At the HISS level, an undercoordinated Si site (one dangling bond, three bonds to Si) occupied by P instead of Si near the interface between a film of HfO2 and its Si(001) substrate (d = 0.7 Å into Si, interface 2: lower Si(001)/HfO2) (remark: one site in one model; not checked against measurements) shows a passivation reaction energy (negative if exothermic) exchanging atoms with black P and Si (Fermi level at mid-gap of Si) of -1.29 eV.

According to r2SCAN, a Si dangling bond (backed by two N and one O) with P in place of the Si near the interface of Si4O5N2 on Si(001) (4.1 Å into the amorphous Si4O5N2 from interface 1) (remark: one site in one model; includes a wider rearrangement of the stack; not checked against measurements) has a passivation reaction energy (negative if exothermic) exchanging atoms with black P and Si (Fermi level at mid-gap of Si) of 0.64 eV.

According to HISS, a Si dangling bond (backed by two Ge and one O) with P in place of the Si near the interface of HfO2/SiO2 on Si0.75Ge0.25(001) strained to Si (depth 0.4 Å in Si0.75Ge0.25, interface 4 = lower (001) Si0.75Ge0.25 face meeting SiO2) (remark: one site in one model; not checked against measurements) has a passivation reaction energy (negative if exothermic) exchanging atoms with black P and Si (Fermi level at mid-gap of Si0.75Ge0.25) of -0.36 eV.